DFT results

## C12H8O2 [P21/c, monoclinic]
r2SCAN+rVV10 shifted to the HSE06 gap results
α at 589 nm (direct transitions only): 49 per μm

## Mg23 Sr6 [Fm-3m, cubic]
DFT (r2SCAN) results
total magnetic moment per atom: 0.02 Bohr magnetons per atom

## Mo2 Se2 Te4 W1 [P3m1, trigonal], hole transport
r2SCAN+SOC results
remark: The undoped crystal's own electrons and holes change the coefficient by 10 μV/K or more up to 10¹⁹ per cm³ at 600 K and up to 10²⁰ at 900 K, and the second set's often at heavier doping and lower temperature too. Those values, of which some even have their sign reversed, hang on the gap, and on giving electrons and holes the same relaxation time. r2SCAN usually makes a gap too narrow. HSE06 gives these bands a gap of 0.71 eV
thermoelectric power at 900 K and a carrier density of 1e+19 cm⁻³: -15 μV K⁻¹

## MnAuBr4 [P-1]
r2SCAN+U+rVV10 results
mean atoms-in-molecules (AIM) charge on Mn: 1.34 e
mean atoms-in-molecules (AIM) charge on Au: 0.46 e
mean atoms-in-molecules (AIM) charge on Br: -0.45 e

## YRhCuAu [Pmmm], 197Au Mössbauer spectrum
DFT (r2SCAN) results
QS(Au): 1.91 mm/s
electric field gradient V_zz at Au: 17.0 ×10²¹ V/m²
gold electric field gradient (EFG) asymmetry parameter: 0.60

## Au1 C1 Zr2 [Cmcm, orthorhombic], 197Au Mössbauer parameters
DFT (r2SCAN) results
QS(Au): 2.12 mm/s
electric field gradient V_zz at Au: 19.6 ×10²¹ V/m²
gold electric field gradient (EFG) asymmetry parameter: 0.32

## Ba2BiInSe5 [Cmc21]
MS2 results
calculated smallest valence-to-conduction band separation at the same k-point: 1.62 eV

## Ir1 Pt8 V2 [C2/m, monoclinic]
DFT (r2SCAN) results
magnitude of the Ir quadrupole coupling constant: 67.9 MHz
Ir NQR frequency ν_NQR (highest line): 34.0 MHz